Simulation summary

1. monoclinic hafnium dioxide (P2_1/c), La_Hf–Cu_i pair, charge -1, spin 1/2, about C1 symmetry, nucleus: Hf with 7 O at 2.10 to 2.26 Å and 1 Cu at 2.69 Å, 2.69 Å from the atom with the most spin: DD-PBE0 on HSE06 geometries (remark: hardly checked against measurements for such a metal; this charge is never the stable one; the orbital term is left out, and may be large; the isotropic part lacks core polarization) ¹⁷⁷Hf isotropic hyperfine parameter a_iso -0.43 MHz, axial part (A∥ − A_iso)/2 of the ¹⁷⁷Hf hyperfine tensor 3.93 MHz